First-principles data

Task: estimate the PBEsol result for Si: the Si(001) surface with 2 P and 4 H added, structure 0c4691.
Answer: relative energy (starting structure = 0) -3.88 eV

Q: What does PBEsol give for HfO2: polar orthorhombic HfO2 with 1 Al added, and 1 Hf and 2 O removed, in charge state +1, structure d3f527?
A: The relative energy (starting structure = 0) is -0.22 eV.